{"compound": "Ti2RuAl3", "space_group": "P3m1", "method": "AM05", "calculated E_gap [eV]": 0.00}
{"compound": "Cu3Au-type Mn3Ge", "method": "hybrid DFT (HSE06)", "remark": "doubtful; without LO-TO splitting", "highest-frequency Γ mode without LO–TO splitting [cm⁻¹]": 227}